* CuIn$_2$ in C2/m, no. 12, (010)-oriented surface, 6.9 Å thick film: DFT (PBEsol) work function 4.3 eV
* α′-Ag$_3$In in Pm-3m, no. 221: DFT-LDA mean magnitude of the group velocity on the Fermi surface 11.71 10⁵ m/s